DFT results

Q: What does RPBE give for a neutral O vacancy (6-fold site) in KNbO3 (Pm) (30-atom cell) (remark: doubtful)?
A: The total magnetization of the cell is 0.107 μ_B and the largest atomic spin magnetic moment is 0.032 μ_B.

Task: estimate the r2SCAN result for neutral V_Bi in orthorhombic Bi₂GeO₅ (Cmc2₁) (32-atom supercell).
Answer: total magnetization of the cell 1 μ_B and largest atomic spin magnetic moment 0.119 μ_B

Task: estimate the PBE+D3 result for neutral Pᵢ in orthorhombic Ga₄PAs₃ (Amm2) (32-atom supercell) (remark: doubtful).
Answer: total magnetization of the cell 0.333 μ_B and largest atomic spin magnetic moment 0.110 μ_B

Task: estimate the PBE result for Mn substituting for Co in TaNbCo4 (F-43m) (1 in 16) (remark: doubtful).
Answer: total magnetization of the cell 5.875 μ_B

Q: What does PBEsol give for neutral La_Ta (site 1 of 2) in monoclinic LaLuTa₂O₈ (C2) (24-atom supercell)?
A: The total magnetization of the cell is 1.999 μ_B and the largest atomic spin magnetic moment is 0.397 μ_B.

Q: What does PBEsol give for In substituting for Hf (site 1 of 2) in Hf3ZrO8 (Pmm2) (1 in 6)?
A: The total magnetization of the cell is 0.918 μ_B and the largest atomic spin magnetic moment is 0.125 μ_B.

Task: estimate the vdW-DF2 result for neutral V_Sb in rhombohedral Li₂NbSbO₆ (R3̄) (40-atom supercell).
Answer: total magnetization of the cell 5 μ_B and largest atomic spin magnetic moment 0.972 μ_B

Q: What does PBEsol give for neutral V_N (next to 1 Al and 3 Sc) in trigonal Sc₂GaAlN₄ (P3m1) (32-atom supercell)?
A: The total magnetization of the cell is 0.997 μ_B and the largest atomic spin magnetic moment is 0.124 μ_B.